{"formula": "gas-phase reaction MoO2F2 → MoO2F + F", "xc": "ωB97M(2)//PBE0-D3(BJ)", "heat of reaction, ΔH, at 298 K [kJ mol⁻¹]": 545.2}
{"formula": "gas-phase reaction TiCl3(OMe) → TiHCl3 + HCHO", "xc": "r2SCAN-D4//PBE0-D3(BJ)", "remark": "not checked against measurements", "ΔrH(298 K) [kJ mol⁻¹]": 291.8}
{"formula": "the gas-phase ligand exchange Zn(C2H5)2 + AlH3 → ZnH(C2H5) + AlH2(C2H5)", "xc": "PW6B95-D3(BJ)//ωB97X-D3(BJ)", "remark": "not checked against measurements", "reaction enthalpy ΔHr (298 K) [kJ mol⁻¹]": -19.1}
{"formula": "gas-phase reaction of Rh(CH2CHCH2)(CO) with CH3CH2I giving the oxidative-addition product Rh(CH2CHCH2)(C2H5)I(CO)", "xc": "PW6B95-D3(BJ)//ωB97X-D3(BJ)", "remark": "the same calculation in ωB97M-V missed its lab check on transition metals' reaction enthalpies", "reaction enthalpy ΔHr (298 K) [kJ mol⁻¹]": -130.6}
{"formula": "the gas-phase oxidative addition Pt(acac)2 + NH3 → PtH(acac)2(NH2)", "case": "acac: acetylacetonate", "xc": "ωB97M-V//ωB97X-D3(BJ)", "remark": "this method missed its lab check on transition metals' reaction enthalpies; a species has a lower, rearranged form", "reaction enthalpy ΔHr (298 K) [kJ mol⁻¹]": 96.5, "reaction Gibbs energy ΔrG at 100 °C and 1 bar [kJ mol⁻¹]": 147.2, "reaction Gibbs energy ΔrG at 200 °C and 1 bar [kJ mol⁻¹]": 161.0, "reaction Gibbs energy ΔrG at 300 °C and 1 bar [kJ mol⁻¹]": 174.7, "reaction Gibbs energy ΔrG at 400 °C and 1 bar [kJ mol⁻¹]": 188.2}
{"formula": "gas-phase reaction TaCl4 → TaCl3 + Cl", "xc": "ωB97M-V//PBE0-D3(BJ)", "remark": "spin-contaminated; a ground state's spin is unsure", "heat of reaction, ΔH, at 298 K [kJ mol⁻¹]": 417.5}
{"formula": "gas-phase ligand exchange Mo(N(CH3)2)4 + Al(CH3)2Cl → Mo(N(CH3)2)3Cl + Al(N(CH3)2)(CH3)2", "xc": "ωB97M-V//ωB97X-D3(BJ)", "remark": "not checked against measurements", "reaction enthalpy ΔHr (298 K) [kJ mol⁻¹]": 8.4, "reaction Gibbs energy ΔrG at 100 °C and 1 bar [kJ mol⁻¹]": 4.7, "reaction Gibbs energy ΔrG at 200 °C and 1 bar [kJ mol⁻¹]": 3.4, "reaction Gibbs energy ΔrG at 300 °C and 1 bar [kJ mol⁻¹]": 2.2, "reaction Gibbs energy ΔrG at 400 °C and 1 bar [kJ mol⁻¹]": 0.9}
{"formula": "gas-phase reaction WCl5 + Si(NH2)(OSiH3)3 → W(NH2)Cl4 + SiCl(OSiH3)3", "case": "second reactant: a molecular model of an amino group on oxide; surface modeled: silicon oxynitride", "xc": "PBE0-D3(BJ)//ωB97X-D3(BJ)", "remark": "not checked against measurements; strong spin-orbit coupling is left out", "reaction enthalpy ΔHr (298 K) [kJ mol⁻¹]": -53.4}
{"formula": "gas-phase reaction CH3CH2OH → C2H4 + H2O", "xc": "r2SCAN+rVV10//PBE0-D3(BJ)", "remark": "not checked against measurements", "heat of reaction, ΔH, at 298 K [kJ mol⁻¹]": 61.4}
{"formula": "gas-phase reaction Ir(EtCp)(CO)2 → Ir(CO)2 + EtCp", "xc": "RPBE//PBE0-D3(BJ)", "remark": "not checked against measurements; spin-orbit coupling is treated only roughly", "heat of reaction, ΔH, at 298 K [kJ mol⁻¹]": 313.9}
{"formula": "gas-phase protolysis Rh(acac)3 + CH3OH → Rh(CH3O)(acac)2 + Hacac", "case": "Hacac: acetylacetone (enol), acac: acetylacetonate", "xc": "ωB97M-V//ωB97X-D3(BJ)", "remark": "this method missed its lab check on transition metals' reaction enthalpies", "reaction enthalpy ΔHr (298 K) [kJ mol⁻¹]": 148.4, "reaction Gibbs energy ΔrG at 100 °C and 1 bar [kJ mol⁻¹]": 131.1, "reaction Gibbs energy ΔrG at 200 °C and 1 bar [kJ mol⁻¹]": 125.9, "reaction Gibbs energy ΔrG at 300 °C and 1 bar [kJ mol⁻¹]": 120.7, "reaction Gibbs energy ΔrG at 400 °C and 1 bar [kJ mol⁻¹]": 115.3}
{"formula": "gas-phase reaction of CuCl with HCl giving the oxidative-addition product CuHCl2", "xc": "CCSD(T)//ωB97X-D3(BJ)", "remark": "the same calculation in ωB97M-V missed its lab check on transition metals' reaction enthalpies; a large T1 diagnostic; a species has a lower, rearranged form; a species is a high-lying triplet, not what would really form", "reaction enthalpy ΔHr (298 K) [kJ mol⁻¹]": 194.3}
{"formula": "gas-phase reaction Si(OCH3)3(CH2CH2CH3) + Si(OH)2(OSiH3)2 → Si(OCH3)2(CH2CH2CH3)(OSi(OH)(OSiH3)2) + CH3OH", "case": "second reactant: a molecular model of a geminal silanol; surface modeled: silica", "xc": "PBE0-D3(BJ)//ωB97X-D3(BJ)", "remark": "not checked against measurements", "reaction enthalpy ΔHr (298 K) [kJ mol⁻¹]": -36.6}
{"formula": "gas-phase reaction Mo((CH3)3CN)2Cl2 → Mo((CH3)3CN)2Cl + Cl", "xc": "RPBE//PBE0-D3(BJ)", "remark": "not checked against measurements", "heat of reaction, ΔH, at 298 K [kJ mol⁻¹]": 389.9}
{"formula": "gas-phase ligand-exchange reaction HfI4 + SiH2Cl2 → HfClI3 + SiH2ClI", "xc": "ωB97M-V//ωB97X-D3(BJ)", "remark": "not checked against measurements", "reaction enthalpy ΔHr (298 K) [kJ mol⁻¹]": 0.4, "reaction Gibbs energy ΔrG at 100 °C and 1 bar [kJ mol⁻¹]": -8.8, "reaction Gibbs energy ΔrG at 200 °C and 1 bar [kJ mol⁻¹]": -11.6, "reaction Gibbs energy ΔrG at 300 °C and 1 bar [kJ mol⁻¹]": -14.3, "reaction Gibbs energy ΔrG at 400 °C and 1 bar [kJ mol⁻¹]": -17.1}
{"formula": "gas-phase reaction MoOF4 + SiH(OSiH3)3 → MoH(OSi(OSiH3)3)F4", "case": "second reactant: a molecular model of a hydride; surface modeled: silica", "xc": "ωB97M-V//ωB97X-D3(BJ)", "remark": "not checked against measurements", "reaction enthalpy ΔHr (298 K) [kJ mol⁻¹]": -0.7, "reaction Gibbs energy ΔrG at 100 °C and 1 bar [kJ mol⁻¹]": 67.9, "reaction Gibbs energy ΔrG at 200 °C and 1 bar [kJ mol⁻¹]": 86.6, "reaction Gibbs energy ΔrG at 300 °C and 1 bar [kJ mol⁻¹]": 105.2, "reaction Gibbs energy ΔrG at 400 °C and 1 bar [kJ mol⁻¹]": 123.7}
{"formula": "gas-phase reaction SiCl3OC(CH3)(CHC(CH3)(O)) → CH3CCC(CH3)O + SiCl3OH", "xc": "optB88-vdW//PBE0-D3(BJ)", "remark": "not checked against measurements", "heat of reaction, ΔH, at 298 K [kJ mol⁻¹]": 148.1}
{"formula": "gas-phase reaction Al(N(CH3)2)F2 → Al(CH3N)F2 + CH3", "xc": "rev-vdW-DF2//PBE0-D3(BJ)", "remark": "not checked against measurements", "heat of reaction, ΔH, at 298 K [kJ mol⁻¹]": 368.2}
{"formula": "gas-phase reaction GeMe4 + NH3 → GeMe3(NH2) + CH4", "xc": "ωB97M(2)//PBE0-D3(BJ)", "remark": "not checked against measurements", "ΔrH(298 K) [kJ mol⁻¹]": -24.8}
{"formula": "gas-phase reaction ZnHEt → Zn + C2H6", "xc": "CCSD(T)//PBE0-D3(BJ)", "remark": "not checked against measurements", "ΔrH(298 K) [kJ mol⁻¹]": -36.2}
{"formula": "gas-phase reaction of RhCl(CO)2 with SiH2Cl2 giving the oxidative-addition product Rh(SiH2Cl)Cl2(CO)2", "xc": "CCSD(T)//ωB97X-D3(BJ)", "remark": "the same calculation in ωB97M-V missed its lab check on transition metals' reaction enthalpies", "reaction enthalpy ΔHr (298 K) [kJ mol⁻¹]": -37.6}
{"formula": "gas-phase ligand exchange AlH(CH3)2 + AlH(CH3)2 → AlH2(CH3) + Al(CH3)3", "xc": "ωB97M-V//ωB97X-D3(BJ)", "remark": "not checked against measurements", "reaction enthalpy ΔHr (298 K) [kJ mol⁻¹]": 0.5, "reaction Gibbs energy ΔrG at 100 °C and 1 bar [kJ mol⁻¹]": 4.7, "reaction Gibbs energy ΔrG at 200 °C and 1 bar [kJ mol⁻¹]": 5.8, "reaction Gibbs energy ΔrG at 300 °C and 1 bar [kJ mol⁻¹]": 7.0, "reaction Gibbs energy ΔrG at 400 °C and 1 bar [kJ mol⁻¹]": 8.1}
{"formula": "gas-phase ligand-exchange reaction SiHCl3 + BCl3 → SiCl4 + BHCl2", "xc": "r2SCAN-D4//ωB97X-D3(BJ)", "remark": "not checked against measurements", "reaction enthalpy ΔHr (298 K) [kJ mol⁻¹]": -11.8}
{"formula": "gas-phase reaction Ir(iPr-amd)(CO)2 + H2 → IrH(CO)2 + HiPr-amd", "case": "iPr-amd: N,N'-diisopropylacetamidinato", "xc": "CCSD(T)//PBE0-D3(BJ)", "remark": "not checked against measurements", "ΔrH(298 K) [kJ mol⁻¹]": 194.0}